[GeCl(OH)2]⁻(aq), trigonal pyramidal, singlet
functional: B3LYP-D4/C-PCM with no outer waters
highest harmonic wavenumber: 3786 cm-1